Computed values

formula; case; method; remark; stable charge across the gap of β-Ga2O3 [e]
O vacancy with added H and F near the interface of amorphous Al2O3 on β-Ga2O3(-201); 1.1 Å into β-Ga2O3 from interface 1; HISS; "one site in one model; shallow levels aren't counted; its depth differs with its charge"; 2